DFT results

We ran DFT-LDA on ordered Mg<sub>2</sub>Si<sub>0.25</sub>Sn<sub>0.75</sub> (space group Pm-3m) and found that its shear modulus (Hill average) is 29.71 GPa, its Young's modulus (Hill average) is 74.10 GPa, its elastic constant C11 is 83.18 GPa, its elastic constant C12 is 31.59 GPa, its elastic constant C44 is 32.66 GPa and its Poisson's ratio (Hill average) is 0.247.
When Sc<sub>5</sub>P<sub>4</sub>O (space group I4) is calculated with MACE-MPA-0 (machine-learned potential), the shear modulus (Hill average) is 67.54 GPa, the Young's modulus (Hill average) is 159.1 GPa, the elastic constant C11 is 207.5 GPa, the elastic constant C12 is 49.10 GPa, the elastic constant C13 is 16.91 GPa and the elastic constant C33 is 169.6 GPa.
We ran MACE-MPA-0 (machine-learned potential) on Na<sub>6</sub>MgSn<sub>2</sub> (space group C2/m) and found that its shear modulus (Hill average) is 7.79 GPa, its Young's modulus (Hill average) is 20.03 GPa, its Poisson's ratio (Hill average) is 0.286, its longitudinal speed of sound in a polycrystal is 3.233 km/s, its transverse speed of sound in a polycrystal is 1.771 km/s and its elastic Debye temperature is 189.9 K.
When Y<sub>2</sub>S<sub>2</sub>Te (space group Immm) is calculated with r²SCAN, the shear modulus (Hill average) is 24.93 GPa, the Young's modulus (Hill average) is 64.31 GPa, the Poisson's ratio (Hill average) is 0.290, the longitudinal speed of sound in a polycrystal is 4.559 km/s, the transverse speed of sound in a polycrystal is 2.479 km/s and the elastic Debye temperature is 264.2 K.
When HfZrPtSe<sub>6</sub> (space group Cm) is calculated with rVV10, the shear modulus (Hill average) is 19.96 GPa, the Young's modulus (Hill average) is 50.62 GPa and the Poisson's ratio (Hill average) is 0.268.
When HfNbAg (space group P4/nmm) is calculated with PET-OMat-S (machine-learned potential), the shear modulus (Hill average) is 46.72 GPa, the Young's modulus (Hill average) is 124.5 GPa, the elastic constant C11 is 171.7 GPa, the elastic constant C12 is 103.9 GPa, the elastic constant C13 is 96.37 GPa and the elastic constant C33 is 179.8 GPa.
When Sc<sub>9</sub>ZrIn<sub>2</sub> (space group P4/mmm) is calculated with PET-OMAD-S (machine-learned potential), the shear modulus (Hill average) is 35.86 GPa, the Young's modulus (Hill average) is 88.34 GPa, the elastic constant C11 is 83.45 GPa, the elastic constant C12 is 46.53 GPa, the elastic constant C13 is 36.90 GPa and the elastic constant C33 is 86.63 GPa.
When ordered Cs<sub>0.5</sub>Rb<sub>0.5</sub>SrSb (space group P4mm) is calculated with optB88-vdW, the shear modulus (Hill average) is 6.72 GPa, the Young's modulus (Hill average) is 17.77 GPa, the energy of mixing from RbSrSb and CsSrSb in the P4/nmm structure is 2.847 meV/atom, the Poisson's ratio (Hill average) is 0.322, the longitudinal speed of sound in a polycrystal is 2.618 km/s and the transverse speed of sound in a polycrystal is 1.343 km/s.
When Ba6Au3As2P (space group Immm) is calculated with GGA-PBEsol, the shear modulus (Hill average) is 24.20 GPa, the Young's modulus (Hill average) is 60.95 GPa, the energy of mixing from Ba2AuP and Ba2AuAs in the Fm-3m structure is -0.411 meV/atom, the Poisson's ratio (Hill average) is 0.259, the longitudinal speed of sound in a polycrystal is 3.163 km/s and the transverse speed of sound in a polycrystal is 1.803 km/s.
When ordered AlAs<sub>0.6</sub>P<sub>0.2</sub>Sb<sub>0.2</sub> (space group Cm) is calculated with MACE-MPA-0 (machine-learned potential), the shear modulus (Hill average) is 35.06 GPa, the Young's modulus (Hill average) is 91.46 GPa, the highest zone-centre vibration of the computed cell is 398.9 cm⁻¹, the energy of mixing from Al5As4Sb and Al5P4Sb in the Imm2 structure is 1.878 meV/atom, the Poisson's ratio (Hill average) is 0.304 and the Vickers hardness (empirical estimate) is 5.295 GPa.
We ran PET-OMAD-S (machine-learned potential) on ordered InP<sub>0.5</sub>Sb<sub>0.5</sub> (space group I-42d) and found that its shear modulus (Hill average) is 24.26 GPa, its Young's modulus (Hill average) is 63.18 GPa, its elastic constant C11 is 73.95 GPa, its elastic constant C12 is 42.30 GPa, its elastic constant C13 is 43.36 GPa and its elastic constant C33 is 73.47 GPa.
When BaWFeP<sub>2</sub> (space group I-4m2) is calculated with PET-OMat-S (machine-learned potential), the shear modulus (Hill average) is 30.46 GPa, the Young's modulus (Hill average) is 80.95 GPa, the elastic constant C11 is 107.0 GPa, the elastic constant C12 is 68.97 GPa, the elastic constant C13 is 65.70 GPa and the elastic constant C33 is 96.54 GPa.
When H<sub>6</sub>Cd<sub>2</sub>SeSBr<sub>6</sub> (space group P1) is calculated with MACE-MPA-0+D3(BJ) (machine-learned potential), the shear modulus (Hill average) is 5.56 GPa, the Young's modulus (Hill average) is 14.64 GPa, the highest zone-centre vibration of the computed cell is 2147 cm⁻¹ and the Poisson's ratio (Hill average) is 0.318.
When Re<sub>8</sub>CrFeSi<sub>6</sub> (space group I-42m) is calculated with MACE-MPA-0 (machine-learned potential), the shear modulus (Hill average) is 107.8 GPa, the Young's modulus (Hill average) is 290.8 GPa, the highest zone-centre vibration of the computed cell is 435.2 cm⁻¹, the energy of mixing from Re4CrSi3 and Re4FeSi3 in the I4/mcm structure is 0.183 meV/atom, the Poisson's ratio (Hill average) is 0.349 and the longitudinal speed of sound in a polycrystal is 5.759 km/s.
We ran PET-OMAD-S (machine-learned potential) on Mg<sub>4</sub>Ga<sub>2</sub>N (space group I4<sub>1</sub>/amd) and found that its shear modulus (Hill average) is 46.85 GPa, its Young's modulus (Hill average) is 112.9 GPa, its elastic constant C11 is 125.6 GPa, its elastic constant C12 is 33.55 GPa, its elastic constant C13 is 38.69 GPa and its elastic constant C33 is 102.7 GPa.
When Mn5Ni (space group P-62m) is calculated with MEAM (force field), the shear modulus (Hill average) is 44.91 GPa, the Young's modulus (Hill average) is 121.8 GPa, the elastic constant C11 is 206.3 GPa, the elastic constant C12 is 114.7 GPa, the elastic constant C13 is 101.4 GPa and the elastic constant C33 is 219.6 GPa.